{"formula": "monoclinic Rb2CN2", "sg": "C2/m", "xc": "PBEsol", "lowest optical phonon frequency at Γ (imaginary shown as negative) [cm^-1]": 55.44, "mean electronic dielectric constant ε∞": 2.890, "n∞ (orientational average)": 1.700}